First-principles data

When Cd<sub>3</sub>Mg<sub>2</sub>ZnSe<sub>5</sub>Te (Cm, #8) is calculated with HSE06, the mean interatomic distance between zinc and its 4 nearest neighbouring atoms is 2.510 Å and the mean interatomic distance between magnesium and its 4 nearest neighbouring atoms is 2.649 Å.
When a CaAgCuSi<sub>2</sub>(100) slab (I-4m2, #119) (8.2 Å thick film) is calculated with LDA, the work function φ is 4.2 eV.
When a HfCo<sub>4</sub>Ge<sub>6</sub>(001) slab (I-42m, #121) (12.8 Å thick film) is calculated with PBEsol, the surface energy γ is 1.4 J/m².
We ran HSE06 on a (110)-oriented film of MgSc<sub>3</sub>In<sub>2</sub> (approx. thickness 8 Å, Al instead of the outermost In) and found that its calculated energy gap is 0.0 eV.
We ran r2SCAN on the neutral Zn<sub>Y</sub> defect in Mg<sub>3</sub>Y<sub>3</sub>IrZn<sub>2</sub> (P31m, #157) (supercell size: 27 atoms) and found that its mean outward displacement of first-shell atoms from the defect site is -0.039 Å and its largest displacement of a host atom is 0.090 Å.
When the neutral V<sub>H</sub> defect (12-fold site) in GdH<sub>3</sub> (P-3c1, #165) (supercell size: 24 atoms) is calculated with r2SCAN (remark: doubtful), the spin polarization ratio near the Fermi energy is 62.65 %.
When Ga7AlSb8 (Cm) is calculated with r2SCAN, the a-axis lattice constant is 7.514 Å, the unit-cell parameter b is 4.339 Å and the cell parameter along the c axis is 28.46 Å.
As measured, undoped Zn2TiO4 (cubic inverse spinel, Fd-3m) has an optical gap of 3.56 eV (direct Tauc plot, phase assigned within multiphase powder, diffuse reflectance Tauc plot). We ran HSE06 on the Ag<sub>Zn</sub> defect (6-fold site) in Zn<sub>2</sub>TiO<sub>4</sub> (P4<sub>3</sub>22, #95) (1 in every 8 substituted) and found that its calculated max. energy gap near E<sub>F</sub> is 1.434 eV, its calculated occupied-unoccupied gap is 1.434 eV, its total spin magnetic moment of the cell is 1 μB and its maximum atom-resolved spin moment is 0.506 μB.